Calculated properties

Zr4Si2CN in P-3m1, #164 was studied in r²SCAN+SOC, where its atomic volume equals 15.8 Å^3/atom.
Within GFN1-xTB (tight binding), Ga3AlPAs3 in Pmm2, #25 (+3% biaxial strain parallel to (001)) is found to have an atomic volume of 23.7 Å^3/atom.